DFT results

Task: estimate the PBEsol on HSE06 geometries result for a defect pair of a substitutional manganese impurity at the gallium site and beryllium in an interstitial position in wurtzite gallium mononitride (charge +2, spin 2, about Cs symmetry, nucleus: Ga with 4 N at 1.92 to 1.95 Å, 3.24 Å from the atom with the most spin, mean of 2 alike) (remark: the isotropic part lacks core polarization).
Answer: A_iso(⁶⁹Ga) 20.3 MHz and dipolar hyperfine coupling T(⁶⁹Ga) (A∥ = A_iso + 2T) 1.28 MHz

Q: What does r2SCAN on HSE06 geometries give for a defect pair of a substitutional sulfur impurity at the oxygen site and an oxygen vacancy defect in β-gallia in C2/m (charge +1, spin 1/2, on the O site with 3 Ga at a mean 1.91 Å and the O site with 3 Ga at a mean 1.91 Å, about C1 symmetry, nucleus: Ga with 5 O at 1.93 to 2.09 Å and 1 S at 2.37 Å, 4.5 Å from the atom with the most spin) (remark: this charge is never the stable one; the isotropic part lacks core polarization; in a test radical the isotropic part was over 25% off the all-electron value)?
A: The A_iso(⁶⁹Ga) is 133 MHz and the dipolar hyperfine coupling T(⁶⁹Ga) (A∥ = A_iso + 2T) is 4.22 MHz.